Simulation summary

Heusler Ni₂ZrGa, (111) surface plane, a half layer of Ga termination above Ni | DFT-r2SCAN | direction-averaged surface stress (tensile positive): 1.4 N/m
tetragonal cadmium tin arsenide in P4̄m2, no. 115, (001) surface plane, a half layer of Cd termination above As | r2SCAN+rVV10 | direction-averaged surface stress (tensile positive): 0.5 N/m
D019 Fe₃Ga, (0001) surface plane, Fe₃Ga termination above Fe₃Ga | DFT-r2SCAN | direction-averaged surface stress (tensile positive): 2.1 N/m
tetragonal FeCo₃Ga₄ in P4/mmm, no. 123, (110) surface plane, FeCo₃Ga₄ termination above FeCo₃Ga₄ | DFT-r2SCAN | direction-averaged surface stress (tensile positive): 2.6 N/m
cubic Laves phase LaIr₂, (100) surface plane, a half layer of Ir termination above La | DFT-r2SCAN | direction-averaged surface stress (tensile positive): 2.4 N/m
triclinic C₁₃H₁₃AgN₄O₃S in P1̄, no. 2, (1̄11) surface plane, H (out of C₂H) termination above O (out of OH), a half layer of C₂H₂, H (out of OH), 2 C (out of C₂H) and H | r2SCAN+rVV10 | direction-averaged surface stress (tensile positive): 0.0 N/m
tetragonal La₂Bi in I4/mmm, no. 139, (001) surface plane, La termination above Bi | r2SCAN+rVV10 | direction-averaged surface stress (tensile positive): 0.2 N/m
Hf2VFe3 in R-3m, (10-11) surface, ending in half a plane of Fe over Hf | DFT-r2SCAN | direction-averaged surface stress (tensile positive): 2.3 N/m
EuAl2Ge in Pnma, (210) surface, ending in Al over Ge | DFT-r2SCAN | direction-averaged surface stress (tensile positive): 1.0 N/m
tetragonal LaNiO₂ in P4/mmm, no. 123, (101) surface plane, a half layer of O termination above LaNiO | DFT-r2SCAN | direction-averaged surface stress (tensile positive): 0.9 N/m
LaSnO in P4/nmm, (100) surface, ending in LaSnO over LaSnO | DFT-r2SCAN | direction-averaged surface stress (tensile positive): -0.9 N/m
BaCaMgSbAs in Cmc21, (100) surface, ending in BaCaMgSbAs over BaCaMgSbAs | r2SCAN+rVV10 | direction-averaged surface stress (tensile positive): 0.0 N/m
cubic La₃MgO in Pm3̄m, no. 221, (111) surface plane, a half layer of O termination above La₃Mg | r2SCAN+rVV10 | direction-averaged surface stress (tensile positive): 0.0 N/m
monoclinic CuMnTe₄ in P2/m, no. 10, (100) surface plane, Te termination above Te and CuMn | r2SCAN+rVV10 | direction-averaged surface stress (tensile positive): 0.7 N/m
tetragonal SrCu₂Ge₂ in I4/mmm, no. 139, (103) surface plane, Cu termination above Ge | DFT-r2SCAN | direction-averaged surface stress (tensile positive): -0.1 N/m
monoclinic Sc₆GeS₅ in C2/m, no. 12, (101̄) surface plane, Sc₆GeS₅ termination above Sc₆GeS₅ | DFT-r2SCAN | direction-averaged surface stress (tensile positive): 1.7 N/m